SevenNet-l3i5 (machine-learned potential) predicts that MgZnO2 in Cm has a formation energy of -2.0 eV/atom.

HSE06@PBE gives a (101̄0)-oriented Ga₃PAs₂ surface in P6₃mc (6.8-Å-thick slab) a theoretical band gap of 1.8 eV.